Simulation summary

free-standing Hf₀.₅Zr₀.₅O₂ slab (parent phase: monoclinic P21/c, orientation: (001), cation layers: 6), Hf and Zr in alternate planes, with 4 H2O taken up on each face per 27 Å² cell by r2SCAN+rVV10 (remark: not checked against measurements; some molecules are loosely bound and turn easily; sensitive to the arrangement of H) -> average Bader charge of H₂O bonded to 1 cation on the surface with the lower vacuum level 0.01 e